Calculated properties

Within PBEsol on r²SCAN+rVV10 geometries, a free-standing (010) film of 6 cation layers cut from polar orthorhombic (Pca21) Hf0.5Zr0.5O2 (polar axis c, Hf and Zr in alternate planes, with 3 H2O taken up on each face per 27 Å² cell) (remark: not checked against measurements; some molecules are loosely bound and turn easily; sensitive to the arrangement of H) is found to have a magnitude of the vacuum potential step across the slab of 0.06 eV.